*CH₃NH → *CH₃N + *H over Mo(110)
functional: harmonic transition-state theory on optB88-vdW//rev-vdW-DF2
remark: the same calculation in rev-vdW-DF2 missed its lab check on barriers
log10(k1/s⁻¹), forward step, T = 200 °C: 10.1
log10(k1/s⁻¹), forward step, T = 300 °C: 10.6
log10(k1/s⁻¹), forward step, T = 400 °C: 11.0
300 °C reverse rate constant per site at unit coverages, log10(k/s⁻¹): 0.3

*CH₃CH → *CH₂CH + *H over Rh(111)
functional: harmonic transition-state theory on optB88-vdW//rev-vdW-DF2
remark: the same calculation in rev-vdW-DF2 missed its lab check on barriers
log10(k1/s⁻¹), forward step, T = 200 °C: 7.6
log10(k1/s⁻¹), forward step, T = 300 °C: 8.6
log10(k1/s⁻¹), forward step, T = 400 °C: 9.2
300 °C reverse rate constant per site at unit coverages, log10(k/s⁻¹): 8.0

*CH₃NHCH → *CH₃NHC + *H over Ir(111)
functional: harmonic transition-state theory on optB88-vdW//rev-vdW-DF2
remark: the same calculation in rev-vdW-DF2 missed its lab check on barriers
log10(k1/s⁻¹), forward step, T = 200 °C: 5.4
log10(k1/s⁻¹), forward step, T = 300 °C: 6.8
log10(k1/s⁻¹), forward step, T = 400 °C: 7.9
300 °C reverse rate constant per site at unit coverages, log10(k/s⁻¹): 1.7

the reaction N2* → 2 N* on Ru(0001) precovered with 9.8 NH per nm², 1.02 nm² cell
functional: harmonic transition-state theory on rev-vdW-DF2
remark: this method missed its lab check on clean surfaces' barriers; the layer rearranges into a higher form than its reference, and a lower one may exist; the barrier may be too high, as the path starts above the reactants' lowest state
log10(k1/s⁻¹), forward step, T = 200 °C: -14.0
log10(k1/s⁻¹), forward step, T = 300 °C: -9.5
log10(k1/s⁻¹), forward step, T = 400 °C: -6.3

reaction Ti(CH3CH(CH3)O)4(NH)* + H* → Ti(CH3CH(CH3)O)3(NH)* + CH3CH(CH3)OH* on N/Ti-terminated TiN(100)
functional: harmonic transition-state theory on r2SCAN+rVV10//rev-vdW-DF2
remark: the same calculation in rev-vdW-DF2 missed its lab check on barriers; the saddle is only one stage's, and another may be higher; DFT didn't follow the whole path
lg(kf/s⁻¹) at 200 °C, site-normalised, unit coverages: -0.7
lg(kf/s⁻¹) at 300 °C, site-normalised, unit coverages: 1.7
lg(kf/s⁻¹) at 400 °C, site-normalised, unit coverages: 3.4
300 °C reverse rate constant per site at unit coverages, log10(k/s⁻¹): 6.7

elementary step Al(CH₃)Cl₂* → AlCl₂* + CH₃* on θ-CuAl₂(001) with Al termination
functional: harmonic transition-state theory on rev-vdW-DF2
remark: this method missed its lab check on barriers
log10(k1/s⁻¹), forward step, T = 200 °C: 4.9
log10(k1/s⁻¹), forward step, T = 300 °C: 6.1
log10(k1/s⁻¹), forward step, T = 400 °C: 7.1
300 °C reverse rate constant per site at unit coverages, log10(k/s⁻¹): 7.6
log10 of the fraction of gas-phase collisions with the surface that lead to reaction at 300 °C: 0.0